First-principles data

CH3CHCHCH2 adsorbed on Ru(10-15)
functional: rev-vdW-DF2
shortest C-Ru distance (adsorbate C, surface Ru): 2.12 Å
longest carbon-carbon bond length in the adsorbate: 1.51 Å